Computed values

## PdTe2 (space group P-3m1), -2% uniaxial strain along [1-100]
GGA-PBEsol results
remark: without LO-TO splitting
maximum zone-center phonon frequency (no LO-TO splitting): 186 cm⁻¹

## cubic CsPbBr3 (space group Pm-3m), +1.5% uniaxial strain along [110]
r²SCAN results
remark: doubtful: the result may have an error that comes from the set-up or the analysis
me*: 0.25 m_0